HSE06 gives the (1 0 1) CaLaCo₄As₄ surface [P4/mmm, #123] (t_film = 3.7 Å) (remark: doubtful: it includes the strain energy of another functional's geometry) a surface energy of 0.79 J/m².
PBEsol gives the (1 0 1) Ti₄Rh₅Al surface [P4/mmm, #123] (t_film = 5.7 Å) a surface energy of 2.51 J/m².
r²SCAN gives the (1 1 0) TiNbPdZn surface [P4mm, #99] (t_film = 4.0 Å) a surface energy of 1.83 J/m².
LDA gives the (1 0 1) CaRuB surface [P4/nmm, #129] (t_film = 10.6 Å) (remark: doubtful: it includes the strain energy of another functional's geometry) a surface energy of 1.44 J/m².
PBEsol predicts that the (1 1 0) Ta₃Mo₄Cr surface [P4/mmm, #123] (t_film = 4.5 Å) has a surface energy of 2.97 J/m².
r²SCAN gives the (100) surface of Hf2Ni2GaBi [I-42d] (8.5 Å film) a surface energy of 1.84 J/m².
SevenNet-l3i5 (machine-learned potential) gives the (0 1 0) Sc₃GeTe₂ surface [Fddd, #70] (t_film = 8.5 Å) a surface energy of 0.39 J/m².
HSE06 predicts that the (100) surface of LaAuN [P4/nmm] (3.6 Å film) (remark: doubtful: it includes the strain energy of another functional's geometry) has a surface energy of 0.99 J/m².